Relaxed structures from a DFT study of CH3C(O)O adsorbed on Rh(100)

They can include metastable forms and reference structures, such as a clean host or a free molecule. Learned potentials proposed many of the starting structures, and made any amorphous part.

A slab (C2H3O2Rh80), relaxed in rev-vdW-DF2 with the first 48 atoms held:
87
Lattice="10.7803 0 0 0 10.7803 0 0 0 25" pbc="T T F"
Rh 0 0 6
Rh 2.695 0 6
Rh 5.39 0 6
Rh 8.085 0 6
Rh 0 2.695 6
Rh 2.695 2.695 6
Rh 5.39 2.695 6
Rh 8.085 2.695 6
Rh 0 5.39 6
Rh 2.695 5.39 6
Rh 5.39 5.39 6
Rh 8.085 5.39 6
Rh 0 8.085 6
Rh 2.695 8.085 6
Rh 5.39 8.085 6
Rh 8.085 8.085 6
Rh 1.347 1.347 7.906
Rh 4.043 1.347 7.906
Rh 6.738 1.347 7.906
Rh 9.433 1.347 7.906
Rh 1.347 4.043 7.906
Rh 4.043 4.043 7.906
Rh 6.738 4.043 7.906
Rh 9.433 4.043 7.906
Rh 1.347 6.738 7.906
Rh 4.043 6.738 7.906
Rh 6.738 6.738 7.906
Rh 9.433 6.738 7.906
Rh 1.347 9.433 7.906
Rh 4.043 9.433 7.906
Rh 6.738 9.433 7.906
Rh 9.433 9.433 7.906
Rh 0 0 9.811
Rh 2.695 0 9.811
Rh 5.39 0 9.811
Rh 8.085 0 9.811
Rh 0 2.695 9.811
Rh 2.695 2.695 9.811
Rh 5.39 2.695 9.811
Rh 8.085 2.695 9.811
Rh 0 5.39 9.811
Rh 2.695 5.39 9.811
Rh 5.39 5.39 9.811
Rh 8.085 5.39 9.811
Rh 0 8.085 9.811
Rh 2.695 8.085 9.811
Rh 5.39 8.085 9.811
Rh 8.085 8.085 9.811
Rh 9.433 1.346 11.727
Rh 1.358 1.356 11.744
Rh 6.727 1.356 11.744
Rh 1.359 4.034 11.744
Rh 6.726 4.034 11.744
Rh 9.433 4.045 11.727
Rh 1.345 6.735 11.727
Rh 4.043 6.735 11.726
Rh 6.741 6.735 11.727
Rh 9.433 6.74 11.726
Rh 1.345 9.435 11.726
Rh 4.043 9.435 11.726
Rh 6.741 9.435 11.726
Rh 9.433 9.43 11.726
Rh 4.043 1.353 11.754
Rh 4.043 4.036 11.755
Rh 8.099 2.695 13.548
Rh 10.766 2.695 13.548
Rh 2.688 5.412 13.55
Rh 5.397 5.412 13.55
Rh 2.696 8.085 13.549
Rh 5.39 8.085 13.549
Rh 2.688 10.758 13.549
Rh 5.397 10.758 13.549
Rh 2.657 2.696 13.637
Rh 5.428 2.696 13.637
Rh 8.091 5.395 13.554
Rh 10.775 5.395 13.554
Rh 0.002 8.085 13.554
Rh 8.084 8.085 13.554
Rh 8.091 10.775 13.553
Rh 10.775 10.775 13.553
O 2.91 2.668 15.687
O 5.174 2.667 15.688
C 4.042 2.646 16.27
C 4.041 2.556 17.773
H 4.014 1.492 18.054
H 3.148 3.042 18.183
H 4.954 3 18.183

A slab (C2H3O2Rh80), relaxed in rev-vdW-DF2 with the first 48 atoms held:
87
Lattice="10.7803 0 0 0 10.7803 0 0 0 25" pbc="T T F"
Rh 0 0 6
Rh 2.695 0 6
Rh 5.39 0 6
Rh 8.085 0 6
Rh 0 2.695 6
Rh 2.695 2.695 6
Rh 5.39 2.695 6
Rh 8.085 2.695 6
Rh 0 5.39 6
Rh 2.695 5.39 6
Rh 5.39 5.39 6
Rh 8.085 5.39 6
Rh 0 8.085 6
Rh 2.695 8.085 6
Rh 5.39 8.085 6
Rh 8.085 8.085 6
Rh 1.347 1.347 7.906
Rh 4.043 1.347 7.906
Rh 6.738 1.347 7.906
Rh 9.433 1.347 7.906
Rh 1.347 4.043 7.906
Rh 4.043 4.043 7.906
Rh 6.738 4.043 7.906
Rh 9.433 4.043 7.906
Rh 1.347 6.738 7.906
Rh 4.043 6.738 7.906
Rh 6.738 6.738 7.906
Rh 9.433 6.738 7.906
Rh 1.347 9.433 7.906
Rh 4.043 9.433 7.906
Rh 6.738 9.433 7.906
Rh 9.433 9.433 7.906
Rh 0 0 9.811
Rh 2.695 0 9.811
Rh 5.39 0 9.811
Rh 8.085 0 9.811
Rh 0 2.695 9.811
Rh 2.695 2.695 9.811
Rh 5.39 2.695 9.811
Rh 8.085 2.695 9.811
Rh 0 5.39 9.811
Rh 2.695 5.39 9.811
Rh 5.39 5.39 9.811
Rh 8.085 5.39 9.811
Rh 0 8.085 9.811
Rh 2.695 8.085 9.811
Rh 5.39 8.085 9.811
Rh 8.085 8.085 9.811
Rh 1.348 1.347 11.722
Rh 4.051 1.347 11.72
Rh 6.739 1.347 11.726
Rh 9.427 1.347 11.721
Rh 1.348 4.037 11.734
Rh 6.742 4.039 11.724
Rh 4.037 4.053 11.736
Rh 9.448 4.059 11.745
Rh 4.029 6.738 11.745
Rh 6.737 6.738 11.722
Rh 9.443 6.738 11.739
Rh 1.348 9.438 11.734
Rh 4.037 9.422 11.736
Rh 6.742 9.437 11.724
Rh 9.448 9.417 11.745
Rh 1.347 6.738 11.757
Rh 2.701 0.021 13.545
Rh 10.776 0.018 13.546
Rh 2.701 2.674 13.545
Rh 10.776 2.678 13.546
Rh 5.395 0.002 13.554
Rh 8.082 0.004 13.554
Rh 5.395 2.693 13.554
Rh 8.082 2.691 13.554
Rh 2.766 5.349 13.6
Rh 5.416 5.388 13.553
Rh 8.064 5.387 13.554
Rh 10.719 5.36 13.607
Rh 2.766 8.126 13.601
Rh 5.416 8.087 13.553
Rh 8.064 8.088 13.554
Rh 10.718 8.115 13.607
O 1.259 5.601 15.304
O 1.259 7.875 15.304
C 1.67 6.738 15.757
H 3.184 5.841 16.986
C 2.555 6.738 16.969
H 3.169 7.645 16.998
H 1.907 6.726 17.861

A slab (C2H3O2Rh80), relaxed in rev-vdW-DF2 with the first 48 atoms held:
87
Lattice="10.7803 0 0 0 10.7803 0 0 0 25" pbc="T T F"
Rh 0 0 6
Rh 2.695 0 6
Rh 5.39 0 6
Rh 8.085 0 6
Rh 0 2.695 6
Rh 2.695 2.695 6
Rh 5.39 2.695 6
Rh 8.085 2.695 6
Rh 0 5.39 6
Rh 2.695 5.39 6
Rh 5.39 5.39 6
Rh 8.085 5.39 6
Rh 0 8.085 6
Rh 2.695 8.085 6
Rh 5.39 8.085 6
Rh 8.085 8.085 6
Rh 1.347 1.347 7.906
Rh 4.043 1.347 7.906
Rh 6.738 1.347 7.906
Rh 9.433 1.347 7.906
Rh 1.347 4.043 7.906
Rh 4.043 4.043 7.906
Rh 6.738 4.043 7.906
Rh 9.433 4.043 7.906
Rh 1.347 6.738 7.906
Rh 4.043 6.738 7.906
Rh 6.738 6.738 7.906
Rh 9.433 6.738 7.906
Rh 1.347 9.433 7.906
Rh 4.043 9.433 7.906
Rh 6.738 9.433 7.906
Rh 9.433 9.433 7.906
Rh 0 0 9.811
Rh 2.695 0 9.811
Rh 5.39 0 9.811
Rh 8.085 0 9.811
Rh 0 2.695 9.811
Rh 2.695 2.695 9.811
Rh 5.39 2.695 9.811
Rh 8.085 2.695 9.811
Rh 0 5.39 9.811
Rh 2.695 5.39 9.811
Rh 5.39 5.39 9.811
Rh 8.085 5.39 9.811
Rh 0 8.085 9.811
Rh 2.695 8.085 9.811
Rh 5.39 8.085 9.811
Rh 8.085 8.085 9.811
Rh 4.04 1.345 11.726
Rh 6.738 1.345 11.726
Rh 9.436 1.345 11.726
Rh 1.347 1.35 11.726
Rh 1.347 4.041 11.726
Rh 4.04 4.046 11.727
Rh 6.738 4.045 11.726
Rh 9.436 4.046 11.727
Rh 1.347 6.736 11.727
Rh 4.054 6.747 11.745
Rh 9.421 6.747 11.745
Rh 1.347 9.435 11.727
Rh 4.053 9.425 11.744
Rh 9.422 9.425 11.744
Rh 6.738 6.745 11.754
Rh 6.738 9.427 11.755
Rh 5.383 0.023 13.549
Rh 8.092 0.023 13.549
Rh 5.391 2.696 13.549
Rh 8.085 2.696 13.549
Rh 5.384 5.369 13.55
Rh 8.091 5.369 13.55
Rh 0.014 8.085 13.548
Rh 2.681 8.085 13.548
Rh 0.005 0.005 13.553
Rh 2.69 0.005 13.553
Rh 2.697 2.695 13.554
Rh 10.779 2.695 13.554
Rh 0.005 5.386 13.554
Rh 2.69 5.386 13.554
Rh 5.352 8.084 13.637
Rh 8.123 8.084 13.637
O 5.605 8.121 15.688
O 7.869 8.123 15.688
C 6.737 8.13 16.271
C 6.738 8.122 17.776
H 6.774 7.076 18.117
H 5.82 8.58 18.16
H 7.625 8.639 18.158

A slab (C2H3O2Rh80), relaxed in rev-vdW-DF2 with the first 48 atoms held:
87
Lattice="10.7803 0 0 0 10.7803 0 0 0 25" pbc="T T F"
Rh 0 0 6
Rh 2.695 0 6
Rh 5.39 0 6
Rh 8.085 0 6
Rh 0 2.695 6
Rh 2.695 2.695 6
Rh 5.39 2.695 6
Rh 8.085 2.695 6
Rh 0 5.39 6
Rh 2.695 5.39 6
Rh 5.39 5.39 6
Rh 8.085 5.39 6
Rh 0 8.085 6
Rh 2.695 8.085 6
Rh 5.39 8.085 6
Rh 8.085 8.085 6
Rh 1.347 1.347 7.906
Rh 4.043 1.347 7.906
Rh 6.738 1.347 7.906
Rh 9.433 1.347 7.906
Rh 1.347 4.043 7.906
Rh 4.043 4.043 7.906
Rh 6.738 4.043 7.906
Rh 9.433 4.043 7.906
Rh 1.347 6.738 7.906
Rh 4.043 6.738 7.906
Rh 6.738 6.738 7.906
Rh 9.433 6.738 7.906
Rh 1.347 9.433 7.906
Rh 4.043 9.433 7.906
Rh 6.738 9.433 7.906
Rh 9.433 9.433 7.906
Rh 0 0 9.811
Rh 2.695 0 9.811
Rh 5.39 0 9.811
Rh 8.085 0 9.811
Rh 0 2.695 9.811
Rh 2.695 2.695 9.811
Rh 5.39 2.695 9.811
Rh 8.085 2.695 9.811
Rh 0 5.39 9.811
Rh 2.695 5.39 9.811
Rh 5.39 5.39 9.811
Rh 8.085 5.39 9.811
Rh 0 8.085 9.811
Rh 2.695 8.085 9.811
Rh 5.39 8.085 9.811
Rh 8.085 8.085 9.811
Rh 1.351 1.344 11.723
Rh 4.041 1.348 11.727
Rh 9.431 1.346 11.726
Rh 6.731 1.353 11.723
Rh 4.042 4.04 11.727
Rh 9.429 4.04 11.734
Rh 1.334 4.057 11.743
Rh 6.747 4.051 11.742
Rh 1.339 6.737 11.743
Rh 4.042 6.738 11.725
Rh 6.744 6.732 11.735
Rh 4.032 9.436 11.727
Rh 6.731 9.436 11.718
Rh 9.434 9.432 11.735
Rh 9.433 6.74 11.754
Rh 1.328 9.412 11.753
Rh 8.077 0.009 13.547
Rh 0.005 2.677 13.544
Rh 5.38 8.088 13.549
Rh 8.043 8.119 13.536
Rh -0.001 0.013 13.552
Rh 2.697 0.004 13.555
Rh 5.387 -0.001 13.553
Rh 2.698 2.692 13.554
Rh 5.386 2.695 13.556
Rh 8.081 2.678 13.551
Rh 0.049 5.352 13.597
Rh 2.715 5.387 13.553
Rh 5.375 5.392 13.555
Rh 8.039 5.384 13.604
Rh 0.026 8.113 13.638
Rh 2.715 8.088 13.557
O 9.612 5.587 15.343
O 10.194 7.755 15.626
C 9.639 6.69 16.021
H 7.862 6.78 17.174
C 8.945 6.686 17.352
H 9.119 5.735 17.87
H 9.277 7.535 17.959
